First-principles data

With MS2, we obtain for germanium on the silicon site (GeSi) in Si2N2O (disilicon dinitride oxide) in Cmc2_1, no. 36 (1 out of 12) (remark: doubtful: it includes the strain energy of another functional's geometry) a ΔE_sub of 2.6 eV.